compound & space group & system & functional & static permittivity, as AMSET was given it & polar phonon's effective energy [meV] \\
\hline
Ge$_2$AsP$_3$ & Pnma & temperature: 300, bands: hse06, carriers: holes, doping: 19 & phonons at Γ and the response to a field (r2SCAN+rVV10) & 10.3 & 31 \\
InSmSe$_2$ & R$\bar{3}$m & temperature: 300, carriers: holes, doping: 19 & phonons at Γ and the response to a field (PBEsol) & 28.5 & 19 \\
AlCaSiH & P3m1 & temperature: 300, bands: hse06, carriers: holes, doping: 19 & phonons at Γ and the response to a field (r2SCAN) & 20.8 & 41 \\
ZnAl2Se4 & I-4 & temperature: 300, bands: hse06, carriers: holes, doping: 19 & phonons at Γ and the response to a field (r2SCAN) & 8.3 & 35 \\